First-principles data

compound	symmetry	method	offset of the lowest direct bandgap above the fundamental bandgap in one-shot GW before excitonic corrections [eV]
ordered In0.75Al0.25N	Cm, No. 8	G0W0@r2SCAN	0.00
BaGa2GeS6	P1, No. 1	G0W0@r2SCAN	0.00
BaSn3S4	Pm, No. 6	G0W0@r2SCAN	0.00
wollastonite (CaSiO3)	P-1, No. 2	G0W0@r2SCAN	0.18
C18H10O3NSF5	P21, No. 4	G0W0@r2SCAN	0.05
AlAsO4	I-4, No. 82	G0W0@r2SCAN	0.00
low-temperature La2WO6	-	G0W0@r2SCAN	0.05
Mg2CdSe3	Cc, No. 9	G0W0@r2SCAN	0.00
β-MgMoO4	C2/m, No. 12	G0W0@r2SCAN	0.04
wurtzite-derived Zn3WN4	-	G0W0@r2SCAN	0.24
CaAlSiH	P3m1, No. 156	G0W0@r2SCAN	0.66
MgZn2Te3	Cc, No. 9	G0W0@r2SCAN	0.00
Zn4BeS5	I-4m2	G0W0@r2SCAN	0.00
RbLiP2O6	Fdd2, No. 43	G0W0@r2SCAN	0.00
Ba3Sr3Bi2N2	P63/mmc, No. 194	G0W0@r2SCAN	0.00
Ag3AsSe4	Pmn21, No. 31	G0W0@r2SCAN	0.07